Computed values

TiN(111) with a full O layer on the sites of the next N layer and one third of the O terminated by H, versus amorphous SiO2 (4.1 OH/nm²), initial uptake of bis(cyclopentadienyl)dihydridomolybdenum with no inhibitor, precursor at 10 Pa by transition-state theory on r2SCAN+rVV10 (no better than guessing on published processes) (remark: this method missed its lab check on sticking probabilities; first steps on ideal surfaces, not a film's selectivity; one patch of a glass that a learned potential made; the slab has a lower form; this approach missed its lab check on selectivity; uptake on SiO2 may be too high; uptake on oxidised TiN is rough) -> base-10 logarithm of the oxidized-TiN-to-SiO2 uptake rate ratio at 350 °C -1.3